Simulation summary

ordered Ge0.5Sn0.5S0.5Se0.5(11-20) surface (space group R3m), film thickness 6.0 Å by DFT (PBEsol) => IP 4.5 eV
SnPtSSe3, sheet by TPSS (remark: doubtful) => IP 5.7 eV
galena (PbS), (0 0 1) facet, film thickness 15.0 Å by DFT (PBE) => IP 4.4 eV [experiment: PbS (Fm-3m): ionisation energy = 5 eV (photoemission threshold)]
InBP2 (space group R3m), (11-20) surface, 3.6 Å film by DFT-LDA => IP 5.5 eV
ordered Sn0.4Ge0.6Se0.4Te0.6(0 1 0) surface (space group Cm), film thickness 4.2 Å by DFT (PBEsol) => IP 4.4 eV
chalcopyrite MgSiP2(1 1 0) surface, film thickness 16.2 Å by DFT-LDA => IP 5.7 eV
LiGaS2, (11-20) film, about 8 Å thick (on the ordered crystal's own axes), with Te for the outermost S by r²SCAN+rVV10 => IP 6.1 eV
rutile HfO2(1 0 0) surface, film thickness 4.9 Å by DFT (PBE) => IP 7.6 eV